Ta5Cr4 in I4/mmm
functional: DFT (PBEsol)
density of states within about 0.2 eV of the Fermi energy: 0.913 states/eV per atom

La2PdZnAs2O2 in #115
functional: hybrid DFT (HSE06)
density of states within about 0.2 eV of the Fermi energy: 0.323 states/eV per atom

strontium calcium ruthenium oxide (SrCaRu2O6) in #123
functional: DFT (r2SCAN)
density of states within about 0.2 eV of the Fermi energy: 0.231 states/eV per atom
spin polarisation near the Fermi level: -65.79 %
maximum local spin moment: 1.478 μ_B

copper zirconium nitride (CuZrN2) in #156
functional: vdW-DF3-opt1
density of states within about 0.2 eV of the Fermi energy: 0.938 states/eV per atom
mean carrier speed at the Fermi energy: 2.459 10⁵ m/s

Ta-Pt-Pd compound TaPt2Pd in #59, under biaxial strain of +1.6% in the (001) plane
functional: r2SCAN+rVV10
density of states within about 0.2 eV of the Fermi energy: 0.430 states/eV per atom

Ca2HfBiO6 in C2/m
functional: DFT (PBEsol)
density of states within about 0.2 eV of the Fermi energy: 0.293 states/eV per atom

NbS (niobium(II) sulfide) in #187, under biaxial strain of +1.5% in the (0001) plane
functional: WC
density of states within about 0.2 eV of the Fermi energy: 0.653 states/eV per atom
mean carrier speed at the Fermi energy: 5.379 10⁵ m/s

Ag-Mg-In compound Ag4Mg5In in #123
functional: DFT (r2SCAN)
density of states within about 0.2 eV of the Fermi energy: 0.271 states/eV per atom

LaMn2In2B in P4/mmm
functional: r2SCAN+SOC
density of states within about 0.2 eV of the Fermi energy: 0.606 states/eV per atom
maximum local spin moment: 3.366 μ_B
maximum on-site orbital magnetic moment (absolute value): 0.014 μ_B

PbHg2SeTe2 in #139
functional: HLE17
density of states within about 0.2 eV of the Fermi energy: 0.432 states/eV per atom

UCuAs2 in P4/nmm
functional: DFT (PBEsol)
density of states within about 0.2 eV of the Fermi energy: 1.647 states/eV per atom
spin polarisation near the Fermi level: 81.00 %
G_VRH: 58.02 GPa
VRH-averaged elastic modulus E: 148.9 GPa
C11: 193.7 GPa
C12: 85.34 GPa

palladium antimonide (Pd3Sb) in #221, lattice fixed to that of Ni3Sb
functional: hybrid DFT (HSE06)
density of states within about 0.2 eV of the Fermi energy: 0.425 states/eV per atom
mean carrier speed at the Fermi energy: 6.718 10⁵ m/s

magnesium lanthanum cobalt oxide (MgLa2CoO6) in #148, uniaxially strained by +0.8% along [0001]
functional: DFT (r2SCAN)
density of states within about 0.2 eV of the Fermi energy: 0.566 states/eV per atom
spin polarisation near the Fermi level: -100 %
maximum local spin moment: 0.747 μ_B

Ta-Mn-Co compound Ta5Mn4Co in #123
functional: DFT-LDA
density of states within about 0.2 eV of the Fermi energy: 0.592 states/eV per atom
spin polarisation near the Fermi level: 9.96 %
maximum local spin moment: 0.626 μ_B

magnesium zirconium nickel germanide (Mg2ZrNi4Ge) in #123, lattice fixed to that of Mg2ZrRh4Ge
functional: DFT (PBEsol)
density of states within about 0.2 eV of the Fermi energy: 0.708 states/eV per atom

Hf-Zr-Co compound Hf2ZrCo in #36, uniaxially strained by -0.8% along [100]
functional: DFT (PBEsol)
density of states within about 0.2 eV of the Fermi energy: 1.133 states/eV per atom
energy relative to the unstrained structure: 0.428 meV atom⁻¹
uniaxial stress σ (positive in tension): -1.030 GPa

ZrPt2SSe5 in P3m1, on the lattice of VPt2SSe5
functional: rev-vdW-DF2+SOC
density of states within about 0.2 eV of the Fermi energy: 0.175 states/eV per atom

Zr-Ir-Co compound Zr6IrCo in #139
functional: DFT (PBEsol)
density of states within about 0.2 eV of the Fermi energy: 0.914 states/eV per atom
spin polarisation near the Fermi level: -12.73 %
maximum local spin moment: 0.962 μ_B

HfCuSiAs in #129
functional: DFT-LDA
density of states within about 0.2 eV of the Fermi energy: 0.182 states/eV per atom

B20 PtAl in #198, uniaxial strain ∥ [110]: +1.5%, transverse dimensions constant
functional: hybrid DFT (HSE06)
density of states within about 0.2 eV of the Fermi energy: 0.159 states/eV per atom
energy relative to the unstrained structure: 3.056 meV atom⁻¹
uniaxial stress σ (positive in tension): 4.488 GPa

Pt-Ag-Cu-Al compound PtAg2CuAl4 in #156
functional: r2SCAN-L
density of states within about 0.2 eV of the Fermi energy: 0.184 states/eV per atom

HgSnSTe in P4/mmm
functional: DFT (PBEsol)
density of states within about 0.2 eV of the Fermi energy: 0.254 states/eV per atom
mean carrier speed at the Fermi energy: 7.791 10⁵ m/s

rhenium germanide (ReGe) in #198
functional: DFT (r2SCAN)
density of states within about 0.2 eV of the Fermi energy: 0.683 states/eV per atom

Ca-Cd compound CaCd in #62
functional: HISS
density of states within about 0.2 eV of the Fermi energy: 0.570 states/eV per atom
G_VRH: 15.01 GPa
VRH-averaged elastic modulus E: 38.32 GPa
Hill-averaged Poisson ratio: 0.276
longitudinal sound velocity vl (polycrystalline): 3.448 km/s
speed of sound (shear waves, polycrystal): 1.917 km/s

vanadium aluminum carbide (V5Al2C3) in #166
functional: hybrid DFT (HSE06)
density of states within about 0.2 eV of the Fermi energy: 0.371 states/eV per atom

3R-Ta2CS2 in R-3m
functional: r2SCAN+rVV10
density of states within about 0.2 eV of the Fermi energy: 0.262 states/eV per atom

V-Pt compound VPt in #129, lattice fixed to that of VNi
functional: r2SCAN-L
density of states within about 0.2 eV of the Fermi energy: 0.721 states/eV per atom
mean carrier speed at the Fermi energy: 3.521 10⁵ m/s

W-Pt-Co compound WPt2Co in #63, lattice fixed to that of WRh2Co
functional: DFT (PBEsol)
density of states within about 0.2 eV of the Fermi energy: 0.884 states/eV per atom
spin polarisation near the Fermi level: -15.53 %
maximum local spin moment: 0.275 μ_B

Te3Se4 in #12, at 1.5 GPa
functional: DFT-LDA
remark: doubtful: it relaxed to a cell whose proportions differ from the given one's by over 8%
density of states within about 0.2 eV of the Fermi energy: 0.411 states/eV per atom

rock-salt indium monoarsenide, at 3 GPa
functional: DFT (PBEsol)
density of states within about 0.2 eV of the Fermi energy: 0.539 states/eV per atom
mean carrier speed at the Fermi energy: 8.688 10⁵ m/s

Ti-V-Ir compound Ti3V3Ir2 in #155
functional: hybrid DFT (HSE06)
density of states within about 0.2 eV of the Fermi energy: 0.573 states/eV per atom

molybdenum aluminum silicide (Mo6AlSi) in #123, lattice fixed to that of Fe6AlSi
functional: DFT (r2SCAN)
density of states within about 0.2 eV of the Fermi energy: 0.629 states/eV per atom
C11: 531.9 GPa
C12: 590.5 GPa
C13: 589.1 GPa
C33: 533.6 GPa
C44: 144.1 GPa